First-principles data

We ran r2SCAN+rVV10 on an unsupported 6-cation-layer HfO2 (110) slab cleaved from the tetragonal P42/nmc phase (symmetry-constrained bare slab at +1.5% biaxial strain, indexed to a 3.6 × 3.6 × 5.2 Å cell) (remark: not checked against measurements; keeps its phase only while its symmetry is held; the k-mesh can miss a band edge) and found that its E_vac − E_VBM averaged over both surfaces is 7.29 eV, its electron affinity averaged over both surfaces is 3.52 eV and its calculated VBM–CBM gap (counting any surface states) is 3.8 eV.

We ran r2SCAN+rVV10 on a Pbcn ZrO2 (100) slab in vacuum (6 cation layers) (indices based on a 5.0 × 5.6 × 5.2 Å unit cell, +1.5% in-plane biaxial strain, no adsorbates) (remark: the same calculation in HSE06 missed its lab check; the Pbcn crystal isn't quite a minimum; the k-mesh can miss a band edge) and found that its ionisation potential from the bulk valence band maximum averaged over the two faces is 7.79 eV.

When an unsupported 5-cation-layer Hf0.5Zr0.5O2 (101) slab cleaved from the tetragonal P42/nmc phase (orientation given in the axes of a 3.6 × 3.6 × 5.2 Å cell, Hf planes alternating with Zr planes, 1 HF per surface, in-plane cell area 45 Å²) is calculated with r2SCAN+rVV10 (remark: the same calculation in HSE06 missed its lab check; sensitive to the arrangement of H; the k-mesh can miss a band edge), the bulk-referenced ionization potential on the side with the higher vacuum level is 7.89 eV and the ionisation energy from the bulk band edge (face with the lower vacuum level) is 7.82 eV.